Simulation summary

crystal, functional, remark, energy relative to the diamond structure [meV/atom]
hcp Sn, CHGNet 0.3.0 (machine-learned potential), doubtful: it relaxed to a cell whose proportions differ from the given one's by over 8%, -108.5